Simulation summary

When a two-dimensional structure of Sb2OTe2 [C2/m] (2-layer stack) is calculated with PBE+D3(BJ), the cleavage energy is 0.59 J/m2. We ran PBE+D3(BJ) on a two-dimensional structure of Ni2SeTe [P4mm] (1-layer slab) and found that its cleavage energy is 0.98 J/m2.